Calculated properties

PBE0-D3(BJ)//ωB97X-D3(BJ) run on gas-phase dissociation V(NMe2)2 → V(NMe2) + NMe2 (remark: not checked against measurements) finished: BDE at 0 K = 3.07 eV
r2SCAN-D4//ωB97X-D3(BJ) run on gas-phase dissociation SnHMe2 → SnMe2 + H (remark: not checked against measurements) finished: BDE at 0 K = 2.04 eV
ωB97M-V//ωB97X-D3(BJ) run on gas-phase dissociation PtMe2(cod) → PtMe(cod) + CH3, cod: 1,5-cyclooctadiene (remark: not checked against measurements) finished: BDE at 0 K = 3.05 eV
CCSD(T)//ωB97X-D3(BJ) run on loss of NH3 from AlH(NH3) to give AlH in the gas phase (remark: not checked against measurements) finished: BDE at 0 K = 0.52 eV
r2SCAN-D4//ωB97X-D3(BJ) run on the gas-phase dissociation TiClBr3 → TiClBr2 + Br (remark: not checked against measurements) finished: BDE at 0 K = 3.52 eV
B2GP-PLYP-D3(BJ)//ωB97X-D3(BJ) run on O atom loss from gaseous O3 to form O2, parent molecule: ozone (remark: not checked against measurements) finished: BDE at 0 K = 0.16 eV
ωB97M-V//ωB97X-D3(BJ) run on the gas-phase dissociation TiMe3 → TiMe2 + CH3 (remark: not checked against measurements) finished: BDE at 0 K = 2.72 eV
B2GP-PLYP-D3(BJ)//ωB97X-D3(BJ) run on the gas-phase dissociation OsS3 → OsS2 + S (remark: not checked against measurements) finished: BDE at 0 K = 5.30 eV
CCSD(T)//ωB97X-D3(BJ) run on I atom loss from gaseous GeOI to form GeO (remark: not checked against measurements) finished: BDE at 0 K = 0.19 eV
r2SCAN-D4//ωB97X-D3(BJ) run on the gas-phase dissociation MgH(NMe2) → Mg(NMe2) + H (remark: not checked against measurements) finished: BDE at 0 K = 2.81 eV
ωB97M-V//ωB97X-D3(BJ) run on the gas-phase dissociation WCl5(OiPr) → WCl5 + OiPr (remark: not checked against measurements) finished: BDE at 0 K = 2.74 eV
ωB97M-V//ωB97X-D3(BJ) run on gas-phase dissociation Ru(allyl)Cl(CO) → Ru(allyl)Cl + CO (remark: not checked against measurements; far from the other functionals) finished: BDE at 0 K = 1.75 eV